First-principles data

At the r2SCAN with spin–orbit coupling level, valence-band holes in trigonal Sn$_{2}$CaBa$_{3}$O$_{6}$ in P$\bar{3}$m1 shows an absolute Seebeck coefficient S(T = 600 K) at doping level N = 1e+18 cm⁻³ of 578 uV/K, an absolute Seebeck coefficient S(T = 600 K) at doping level N = 1e+19 cm⁻³ of 380 uV/K, an absolute Seebeck coefficient S(T = 600 K) at doping level N = 1e+20 cm⁻³ of 194 uV/K and an absolute Seebeck coefficient S(T = 600 K) at doping level N = 1e+21 cm⁻³ of 61 uV/K.
At the r2SCAN+U level, MnCO3 in P2/c shows a highest phonon frequency ω$_{max}$ of 1605 cm^-1, a frequency of the highest longitudinal optical (LO) mode at the Γ point of 1595 cm^-1, a mean phonon frequency of 547 cm^-1, a Θ$_{D}$ from the first moment of the phonon DOS of 1049 K, a largest phonon band gap of 309 cm^-1 and a vibrational zero-point energy of 101.7 meV per atom.
At the HSE06 hybrid DFT level, the inner-shell 1s electrons of F atoms in orthorhombic InOF in Fddd shows a binding energy relative to the valence band maximum of 680.64 eV.
According to r2SCAN meta-GGA, hexagonal Ta$_{3}$SnS$_{6}$ in P6$_{3}$/mcm has a root-mean-square displacement of tin along the c axis at 298 K of 0.127 Å, a Sn RMS displacement ⊥ c at 298 K of 0.114 Å, a root-mean-square displacement of tantalum along the c axis at 298 K of 0.072 Å, a Ta RMS displacement ⊥ c at 298 K of 0.061 Å, a root-mean-square displacement of sulfur along the c axis at 298 K of 0.079 Å and a S RMS displacement ⊥ c at 298 K of 0.073 Å.